Computed values

We ran r2SCAN meta-GGA on interstitial C next to interstitial C in C in Fd-3m (charge +1, C2h symmetry, local vibrational mode: the 2nd highest of 5 found about its light atoms, shared by the defect's C and C) (remark: the defect has a further local mode, which wasn't calculated) and found that its tilt of the oscillation direction away from ⟨111⟩ for the other C atom of the defect complex is 4 degrees.
When B on Si's site next to interstitial H in diamond cubic Si in Fd-3m (charge 0, C3v symmetry, local vibrational mode: the 3rd highest of 3) is calculated with r2SCAN meta-GGA, the angle between ⟨111⟩ and the displacement of the defect B atom is 1 degrees.